DFT results

crystal; symmetry; theory; remark; result
Mn6SiGe2; P-62m; MACE-MPA-0 (machine-learned potential); doubtful: it relaxed to a cell whose proportions differ from the given one's by over 8%; "G_VRH 60.97 GPa; Young's modulus (Voigt–Reuss–Hill average) 154.0 GPa; c11 231.9 GPa; c12 85.72 GPa; c13 89.31 GPa; c33 96.20 GPa"
Y2Se3; R-3c; GGA-PBEsol; -; formation enthalpy -1.9 eV per atom